Crystal, Space group, Functional, Volume [Å³ per atom]
ScAuSnS2Se, Cmcm, PET-MAD-S 1.6 (machine-learned potential), 23
Sr₂YScAu₄Zn₄, C2/m, PBEsol, 22